crystal & space group & case & functional & result \\
\hline
B6S & Pbcm & - & r2SCAN+rVV10 & D$_{calc}$ 2.55 g/cm³; formation energy with respect to competing phases 15 meV per atom; cohesive energy 6.14 eV atom⁻¹ \\
MnFeXeF$_{8}$ & P2/m & - & a test of r2SCAN+rVV10's magnetic order (no splitting calculated) & average altermagnetic spin splitting (HSE06) 0.000 eV \\
HgW$_{6}$O$_{18}$ & Pmc2$_{1}$ & - & hybrid DFT (HSE06) & mean atomic volume 14.5 A^3/atom \\
SnMo2O7 & P21/c & - & r2SCAN+rVV10 & mean atomic volume 11.6 A^3/atom \\
Li3Mg2Mo3O8 & I213 & - & r2SCAN+U & K$_{0}$ 135 GPa \\
MgFe$_{4}$Al$_{2}$Si & P4/mmm & - & DFT (r2SCAN) & modulus of elasticity in shear 79 GPa; elastic modulus (E) 197 GPa \\
LaNiSb & P6$_{3}$/mmc & - & DFT (r2SCAN) & calculated bandgap 0.00 eV \\
LiBi$_{2}$ & C2/m & start: HSE06 & G₀W₀@HSE06 with spin-orbit coupling & classification margin from one-shot GW 0.05 eV; E$_{inv}$ (G0W0, negative for inverted bands) -1.09 eV; persistent inversion energy in the single-shot GW approximation -0.05 eV \\